Cu2GeS3TeZn in #1 (temperature: 300) was studied in r2SCAN meta-GGA, where its lattice thermal conductivity in its best direction at 300 K by the Boltzmann equation in r2SCAN equals 6.53 W/(m K), its mean lattice thermal conductivity with one isotope of each element at 300 K by the Boltzmann equation in r2SCAN equals 6.22 W/(m K), its share of the heat-carrying phonons' scattering that is by four-phonon collisions at 300 K by the Boltzmann equation in r2SCAN equals 11.9 %, its free path beyond which half of the heat is carried at 300 K by the Boltzmann equation in r2SCAN equals 131.7 nm, its lattice thermal conductivity along a at 300 K by the Boltzmann equation in r2SCAN equals 5.99 W/(m K) and its lattice thermal conductivity along b at 300 K by the Boltzmann equation in r2SCAN equals 6.22 W/(m K). Within r2SCAN meta-GGA, MgO4Zn3 in #8 is found to have a lattice thermal conductivity in its best direction at 300 K by the Boltzmann equation in r2SCAN of 31.94 W/(m K).